DFT results

Re$_7$Ir intermetallic (space group Pmma) by r²SCAN -> TDDFT absorption depth at 30.4 nm 31.9 nm, TDDFT absorption depth at 58.4 nm 3.9 nm, reflectivity at 30.4 nm (TDDFT) 0.38 %, reflectivity at 58.4 nm (TDDFT) 48.4 %
zincblende boron phosphide (space group F$\bar{4}$3m) by r²SCAN -> TDDFT absorption depth at 30.4 nm 80.7 nm, TDDFT absorption depth at 58.4 nm 12.9 nm, reflectivity at 30.4 nm (TDDFT) 0.61 %, reflectivity at 58.4 nm (TDDFT) 28.2 %
Sr2Ir2O7 (space group Fd-3m) by r²SCAN -> TDDFT absorption depth at 30.4 nm 13.3 nm, TDDFT absorption depth at 58.4 nm 9.3 nm, reflectivity at 30.4 nm (TDDFT) 2.03 %, reflectivity at 58.4 nm (TDDFT) 5.6 %
manganese carbodiimide (space group R$\bar{3}$m) by r²SCAN -> TDDFT absorption depth at 30.4 nm 21.0 nm, TDDFT absorption depth at 58.4 nm 9.0 nm, reflectivity at 30.4 nm (TDDFT) 0.84 %, reflectivity at 58.4 nm (TDDFT) 10.5 %